## rhombohedral RuTiO₃ [R3c], 2.5 GPa
r²SCAN results
lattice constant a: 4.855 Å
lattice constant c: 14.94 Å
density: 6.434 g/cm³
mean distance to the nearest neighbour: 1.958 Å
shortest distance from Ti to its first shell of neighbours: 1.936 Å
longest distance from Ti to its first shell of neighbours: 2.101 Å

## Al
PBEsol results
lattice constant a: 4.013 Å
density: 2.773 g/cm³
mean distance to the nearest neighbour: 2.838 Å
shortest distance from Al to its first shell of neighbours: 2.838 Å
longest distance from Al to its first shell of neighbours: 2.838 Å
lab value: a = 4.05 Å, density 2.7 g/cm³ (cast)